First-principles data

Within RPBE ΔSCF on r2SCAN+rVV10 geometries, a C atom (bonded to 2 H and 2 C; one of 2 alike) of intact adsorbed BuOH on clean Mo(110) surface (coverage 0.89 per nm²) (remark: not checked against measurements) is found to have a core-level C 1s binding-energy shift (relative to C bonded to 2 H and 2 C in gaseous BuOH, 1.52 and 1.52 Å from its heavy neighbours, after adding the adsorbate-free surface's work function) of -0.75 eV.

Within PBEsol ΔSCF on r2SCAN+rVV10 geometries, a C atom (in a molecule with no bond to the surface; bonded to 2 H, N and C; one of 4 alike) of intact adsorbed SiH2(NEt2)2 on amorphous SiO2 with 4.1 Si-CH3 groups/nm² (coverage 0.69 per nm²) (remark: not checked against measurements; one small patch, and a learned potential made the glass) is found to have a core-level C 1s binding-energy shift (relative to C bonded to 2 H, N and C in gaseous SiH2(NEt2)2) of -1.17 eV.

A C atom (in C7H9Ru; bonded to 3 H and C) of the adsorbed product of the step O-H* + Ru(EtCp)2 → O-Ru(EtCp)* + EtCpH on hydroxylated α-Al2O3(0001) (15.3 bridging OH/nm²) (coverage 0.73 per nm²) was studied in r2SCAN ΔSCF on r2SCAN+rVV10 geometries (remark: not checked against measurements; the product may have lower forms), where its core-level C 1s binding-energy shift (relative to C bonded to 3 H and C in gaseous Ru(EtCp)2) equals -1.04 eV, its initial-state part of the C 1s shift (relative to C bonded to 3 H and C in gaseous Ru(EtCp)2) equals -0.29 eV and its final-state (screening) part of the C 1s shift (relative to C bonded to 3 H and C in gaseous Ru(EtCp)2) equals -0.75 eV.

Within PBEsol ΔSCF on r2SCAN+rVV10 geometries, a C atom (in C2H6N; bonded to 3 H and N; one of 2 alike) of the adsorbed product of the step SiMe2(NMe2)2 → SiMe2(NMe2)* + NMe2* on bare TiN (100) substrate (coverage 0.86 per nm²) (remark: not checked against measurements; the product may have lower forms; the hole is probably overscreened in this small cell) is found to have a C 1s core-level shift relative to C bonded to 3 H and N in gas-phase SiMe2(NMe2)2 after adding the work function of the adsorbate-free surface of -2.10 eV.

A C atom (in C2H6N; bonded to 3 H and N; C-N 1.46 Å) of the adsorbed product of the step SiMe3(NMe2) → SiMe3* + NMe2* on O-precovered Ru(0001) (0.25 ML, hcp sites, 2×2) (coverage 0.99 per nm²) was studied in r2SCAN ΔSCF on r2SCAN+rVV10 geometries (remark: not checked against measurements; the product may have lower forms), where its C 1s binding energy plus the adsorbate-free surface's work function, minus the 1s binding energy of C bonded to 3 H and one N in gas-phase Me3SiNMe2 equals -0.63 eV, its C 1s core-electron binding-energy shift excluding final-state screening, relative to C coordinated by 3 H and N in gas-phase SiMe₃(NMe₂), once the work function of the surface without adsorbates is added equals 2.16 eV and its C 1s final-state shift relative to C bonded to 3 H and N in gas-phase DMATMS (vacuum-referenced by adding the adsorbate-free surface's work function) equals -2.79 eV.

A C atom (bonded to O and 2 C, and to Rh of the surface; C-O 1.37 Å, C-C 1.47 to 1.52 Å, C-surface Rh 2.12 Å) of intact adsorbed hexafluoroacetylacetone (enol) on bare Rh(111) (coverage 1.01 per nm²) was studied in RPBE ΔSCF on r2SCAN+rVV10 geometries (remark: not checked against measurements), where its core-level C 1s binding-energy shift (relative to C bonded to O and 2 C in gaseous Hhfac, 1.23, 1.43 and 1.54 Å from its heavy neighbours, after adding the adsorbate-free surface's work function) equals -3.78 eV.

Within r2SCAN ΔSCF on r2SCAN+rVV10 geometries, a C atom (bonded to 2 H, C and Al, and to Hf of the surface) of intact adsorbed AlEt3 on hydroxylated m-HfO2(-111) with terminal and bridging OH coverages of 2.3 and 2.3 nm⁻² (coverage 0.76 per nm²) (remark: not checked against measurements; a bond of the surface opens) is found to have a C 1s CLS (ref. C bonded to 2 H, C and Al in AlEt3 gas) of -0.69 eV, an initial-state part of the C 1s shift (relative to C bonded to 2 H, C and Al in gaseous AlEt3) of 0.71 eV and a final-state (screening) part of the C 1s shift (relative to C bonded to 2 H, C and Al in gaseous AlEt3) of -1.40 eV.

Within PBEsol ΔSCF on r2SCAN+rVV10 geometries, a C atom (in C4H10Ga; bonded to 2 H, C and Ga; C-C 1.53 Å, C-Ga 1.96 Å) of reacted GaEt3 (split into C4H10Ga (on O) and C2H5 (on Ga)) on clean amorphous InGaZnO4 (coverage 0.86 per nm²) (remark: not checked against measurements; one small patch, and a learned potential made the glass; other products may be lower) is found to have a core-level C 1s binding-energy shift (relative to C bonded to 2 H, C and Ga in gaseous GaEt3) of -0.48 eV.

A C atom (in C9H15Pt; bonded to H, 2 C and Pt, and to Ir of the surface; one of 2 alike) of the adsorbed product of the step Pt(MeCp)Me3 → C9H15Pt* + H* (Pt(MeCp)Me3 dissociates at a C-H bond of the ring's methyl) on clean Ir(111) surface (coverage 0.98 per nm²) was studied in PBEsol ΔSCF on r2SCAN+rVV10 geometries (remark: not checked against measurements; the product may have lower forms), where its core-level C 1s binding-energy shift (relative to C bonded to H, 2 C and Pt in gaseous Pt(MeCp)Me3, 1.43, 1.43 and 2.33 Å from its heavy neighbours, after adding the adsorbate-free surface's work function) equals 0.28 eV.

A C atom (in C7H6O; bonded to H and 2 C; one of 5 alike) of reacted benzaldehyde (inserted into a surface Si-Si bond) on chlorine-passivated Si(100)-2×1 surface with a single Cl on every dimer atom (coverage 0.85 per nm²) was studied in r2SCAN ΔSCF on r2SCAN+rVV10 geometries (remark: not checked against measurements; other products may be lower), where its core-level C 1s binding-energy shift (relative to C bonded to H and 2 C in gaseous benzaldehyde, 1.38 and 1.39 Å from its heavy neighbours) equals -1.32 eV, its initial-state part of the C 1s shift (relative to C bonded to H and 2 C in gaseous benzaldehyde, 1.38 and 1.39 Å from its heavy neighbours) equals -0.03 eV and its final-state (screening) part of the C 1s shift (relative to C bonded to H and 2 C in gaseous benzaldehyde, 1.38 and 1.39 Å from its heavy neighbours) equals -1.29 eV.

Within r2SCAN ΔSCF on r2SCAN+rVV10 geometries, a C atom (in C6H18N3Si; bonded to 3 H and N; one of 6 alike) of reacted SiH(NMe2)3 (split into C6H18N3Si (on Ru) and H (on Ru)) on bare RuAl(110) (coverage 1.00 per nm²) (remark: not checked against measurements; other products may be lower; the hole is probably overscreened in this small cell; a charge-transfer final state, so the main line may lie higher) is found to have a shift in carbon 1s binding energy from that of carbon bonded to 3 H and N in tris(dimethylamino)silane vapour, on adding the work function of the surface without the adsorbate of -0.52 eV and a final-state (screening) part of the C 1s shift (relative to C bonded to 3 H and N in gaseous SiH(NMe2)3, after adding the adsorbate-free surface's work function) of -1.55 eV.

A C atom (bonded to 4 Si at 1.85 to 1.97 Å; 3.7 Å from the defect's centre; 3.9 Å into the 4H-SiC from the interface at the Si face (0001) of 4H-SiC) at interstitial H (charge -1; 2.5 Å into the 4H-SiC from the interface at the Si face (0001) of 4H-SiC) in a stack of nitrided SiO2 on the (0001) and (000-1) faces of 4H-SiC was studied in HSE06 ΔSCF (remark: atoms' shifts narrowly missed their lab check; one small model of the interface), where its C 1s binding energy shift with respect to the average in the interior of defect-free 4H-SiC equals -0.83 eV.